Computed values

HSE06 on r²SCAN geometries run on a-InGaZnO₄ model prepared by cooling at 3 K/ps, O atom (bonded to 1 In, 1 Ga and 2 Zn at 1.98 to 2.23 Å), defect-free, quenched sample 1 (remark: such values missed their lab check; a learned potential made the glass) finished: C_Q (e²qQ/h) of ¹⁷O = -2.33 MHz
ωB97M-V/SMD//B3LYP-D4 with no outer waters run on aqueous conversion of [In(C2H4N4)(H2O)5]³⁺ (octahedral, singlet, ligand bound by 1 ring N, protonated at ring N) to [In(C2H4N4)(H2O)6]³⁺ (pentagonal bipyramidal, singlet, ligand bound by 1 ring N, protonated at ring N), balanced by liquid water; ligand, in any protonation state: 3-amino-1,2,4-triazole (remark: not checked against measurements) finished: ΔG⦵ at 25 °C = 18.9 kJ mol⁻¹
r²SCAN+rVV10 run on sp²-bonded amorphous BN, reaction B-N + H2 → B-H + H-N of one molecule with one B-N bond, at one 1.44 Å bond picked as typical, with the attacked B bonded to 3 N, and the leaving N to 3 B at angles of 110° and 119° to the bond, at the transition state (remark: the glass is a bond-switching model; other bonds change too) finished: attacked-B Bader charge = 2.21 e, net atomic charge of the leaving N from Bader analysis = -2.08 e, Bader charge on the attacking H atom of the molecule = -0.44 e, net Bader charge on the transferring H = 0.28 e
transition-state theory on optB88-vdW//r²SCAN+rVV10 run on SiOCH, modeled as methylated amorphous SiO₂ with 2.8 Si-CH₃ and 1.4 OH per nm², bis(cyclopentadienyl)ruthenium adsorbed on a full inhibitor layer of butylphosphonic acid (bound by BuPO3H2 + OH* → PC4H10O3* + H2O; 0.7 per nm²), 1.45 nm² cell, gas at 10 Pa (remark: not checked against measurements; one patch of a glass that a learned potential made; the slab may have a lower form; with estimated vibrations) finished: log10(θ) at adsorption-desorption equilibrium for the intact molecule, 250 °C, reactions ignored = -4.3
transition-state theory on rev-vdW-DF2//r²SCAN+rVV10 run on bare tungsten(110), tetrakis(tert-butoxo)hafnium adsorbed on a full inhibitor layer of (dimethylamino)trimethylsilane (bound by SiMe3(NMe2) → SiC5H14N* + ½ H2; 2.0 per nm²), less one molecule per cell,, 1.48 nm² cell, gas at 10 Pa (remark: not checked against measurements; with estimated vibrations) finished: log10(θ) at adsorption-desorption equilibrium for the intact molecule, 250 °C, reactions ignored = -6.9
one-shot HSE06 on r²SCAN+rVV10 orbitals and geometries run on a free-standing (101) film of 8 cation layers cut from polar orthorhombic (Pca21) ZrO2, polar axis c, with 3 H2O taken up on each face and 1 × (H⁺ taken off on the positive face and H⁺ added on the negative face) per 37 Å² cell (remark: not checked against measurements; sensitive to the arrangement of H; the k-mesh can miss a band edge) finished: E_vac − E_CBM(bulk) at the positive polar face = 0.61 eV, E_vac − E_CBM(bulk) at the negative polar face = 0.86 eV
r²SCAN on r²SCAN+rVV10 geometries run on gaseous carbonyl sulfide (COS), C atom (bonded to O and S), isolated molecule finished: ground-state q_Bader(C) = 0.59 e, atoms-in-molecules (AIM) charge on C with the core vacancy present and its charge counted = 0.00 e
r²SCAN+rVV10 run on Ru(0001)-p(2×2)-O (θ = 1/4, hcp sites), surface Ru atom (bonded to 9 Ru, and to Cl of the adsorbate; 1.2 Å below the adsorbate-free surface's top heavy atom) beside intact adsorbed Si(nPr)Cl3, coverage 0.99 per nm² (remark: at best metastable, as a reacted form is lower) finished: minimum bond distance r_min(Ru–Ru) = 2.58 Å, longest Ru–Ru bond length = 2.72 Å, length of the Ru-Cl bond to the adsorbed species = 2.62 Å